compound  symmetry  functional  result
Mn2Fe5Co  P-6m2  MEAM (force field)  shear modulus (VRH average) 47.10 GPa; VRH Young's modulus 129.4 GPa; c11 237.5 GPa; c12 145.5 GPa; c13 123.0 GPa; c33 276.5 GPa
LaFeAl4  Pmma, orthorhombic  SevenNet-l3i5 (machine-learned potential)  shear modulus (VRH average) 38.93 GPa; VRH Young's modulus 101.5 GPa; Voigt-Reuss-Hill Poisson ratio ν_VRH 0.304; longitudinal sound speed in the polycrystalline material 5.472 km s⁻¹; v_t (polycrystal) 2.905 km s⁻¹; elastic Debye temperature θ_D 367.7 K
Mo2WAl  P4/mmm, tetragonal  MACE-MPA-0 (machine-learned potential)  shear modulus (VRH average) 74.98 GPa; VRH Young's modulus 201.7 GPa; c11 340.3 GPa; c12 189.9 GPa; c13 167.3 GPa; c33 253.5 GPa
BaSb2O6  P-31m  r²SCAN  shear modulus (VRH average) 43.77 GPa; VRH Young's modulus 114.2 GPa; c11 217.6 GPa; c12 103.2 GPa; c13 51.99 GPa; c33 106.4 GPa